DFT results

[r2SCAN meta-GGA] Fe2Co2PtNi7 in Pmm2 (remark: doubtful: it includes the strain energy of another functional's geometry): formation energy from the elements = -0.09 eV per atom
[PET-MAD-S 1.6 (machine-learned potential)] Cu3InGa2S3Se3 in P31m, #157: formation energy from the elements = -0.52 eV per atom
[PET-OMat-S (machine-learned potential)] Cd3CoSeS3 in Amm2, #38: formation energy from the elements = -0.44 eV per atom
[DFT (PBE)] Na4SnO3 in Cc, #9 (remark: doubtful: it includes the strain energy of another functional's geometry): formation energy from the elements = -1.39 eV per atom
[DFT-LDA] AlCu in R-3m, #166 (remark: doubtful: it includes the strain energy of another functional's geometry): formation energy from the elements = -0.09 eV per atom; vs measured: AlCu (C2/m): formation enthalpy = -9.5 kcal/mol (298 K)
[SevenNet-l3i5 (machine-learned potential)] Ru4Co2CuNiAl4 in C2/m: formation energy from the elements = -0.35 eV per atom
[r²SCAN+rVV10] ordered InSe0.5S0.5 in Cm, #8: formation energy from the elements = -0.69 eV per atom
[r2SCAN meta-GGA] Ga6N5P in Cm, #8: formation energy from the elements = -0.48 eV per atom
[PBE+D3(BJ)] TaMoS2Se2 in Cm, #8, isolated sheet, 1 layer: formation energy from the elements = -0.79 eV per atom
[DFT (PBEsol)] Pb4Si4C5Ge3 in Pm, #6: formation energy from the elements = 0.72 eV per atom
[SevenNet-0 (machine-learned potential)] Pt3ZnS6 in Cmmm, #65: formation energy from the elements = -0.30 eV per atom
[PW91] ordered Sn0.25Si0.625Ge0.125 in P3m1, #156 (remark: doubtful: it includes the strain energy of another functional's geometry): formation energy from the elements = 0.14 eV per atom
[r2SCAN meta-GGA] MnFe2Co2Ni7 in P2/m: formation energy from the elements = -0.13 eV per atom
[PBE+D3(BJ)] VSn3S8 in P-3m1, #164, isolated sheet, 1 layer (remark: doubtful: the cell's symmetry or starting geometry may have kept it from a lower structure): formation energy from the elements = -0.49 eV per atom
[PBE+D3] GaAl2N3 in Cm (remark: doubtful: it includes the strain energy of another functional's geometry): formation energy from the elements = -1.17 eV per atom
[r2SCAN meta-GGA] Na4SiGeSO5 in Cm, #8 (remark: doubtful: it includes the strain energy of another functional's geometry): formation energy from the elements = -1.97 eV per atom
[SevenNet-l3i5 (machine-learned potential)] Mg5Ge in R32, #155: formation energy from the elements = -0.02 eV per atom
[r2SCAN meta-GGA] Ru3Pt in Imm2: formation energy from the elements = 0.06 eV per atom
[r2SCAN meta-GGA] W2Ni3Si in P63/mmc (remark: doubtful: it includes the strain energy of another functional's geometry): formation energy from the elements = -0.29 eV per atom
[LAK] ordered Ba0.5Sr0.5Si6 in Amm2, #38 (remark: doubtful: it includes the strain energy of another functional's geometry): formation energy from the elements = 0.07 eV per atom
[DFT (PBE)] InSe in Pnnm (remark: doubtful: it includes the strain energy of another functional's geometry): formation energy from the elements = -0.49 eV per atom; vs measured: InSe (phase not stated): formation enthalpy = -120 kJ/mol, or -0.622 eV/atom
[DFT (PBE)] MgZn3S3Te in Amm2, #38: formation energy from the elements = -0.84 eV per atom
[DFT (PBEsol)] wurtzite InN in P6_3mc, #186: formation energy from the elements = -0.01 eV per atom; vs measured: formation enthalpy = -4.2 kcal/mol (298 K)
[DFT-LDA] SrAuSi3 in I4mm (remark: doubtful: it includes the strain energy of another functional's geometry): formation energy from the elements = -0.49 eV per atom